Computed values

- GeSi5 (space group #13), +3% (001) biaxial strain: DFT-r2SCAN (remark: doubtful: the gap is so narrow that the bands may be inverted) mean electron effective mass 0.28 electron masses